| compound | symmetry | case | method | remark | result |
|---|---|---|---|---|---|
| AlB2-type yttrium disilicide | - | In-for-Y substitution (InY), 1 out of 8 | PET-OMAD-S (machine-learned potential) | - | substitutional energy 3.36 eV |
| SrCaRuCuO6 | R3 | - | PBEsol+SOC | doubtful: the cell and its end members may not have kept one structure | energy relative to the composition-weighted average of Ca2RuCuO6 and Sr2RuCuO6 in their R3 forms 8.550 meV per atom |
| CsLiTlBi | R3m | - | HSE06 | - | calculated energy band gap 0.69 eV |
| CaPb2O2Cl2 | - | neutral Cl vacancy in a sheet, 35-atom cell | r2SCAN+rVV10 | doubtful | ionization energy 3.90 eV |
| β-Y2Si2O7 | C2/m | Fe substituting for Si, 1 in 6 | r2SCAN+rVV10 | - | total magnetic moment per cell 4 Bohr magnetons; maximum local spin moment 3.047 Bohr magnetons |
| La2Pd3AuSb4 | C222 | As-for-Sb substitution (AsSb) (site 2 of 3), 1 out of 12 | r2SCAN | doubtful: the k-mesh, or the interpolation on it, may be too coarse | unit-cell edge length a 6.665 angstrom; cell parameter along the b axis 6.704 angstrom |
| Mg2Zn3S5 | Imm2 | (100) surface, 7.7 Å film | HSE06 | - | surface energy σ 0.51 J/m^2 |
| ZrTiN | C2/m | (001) surface, 4.9 Å film | r2SCAN | doubtful: the average over energy may be far from the value at the Fermi level itself, and can even change the other way | average DOS within approximately ±0.2 eV of the Fermi level 1.000 states/eV per atom |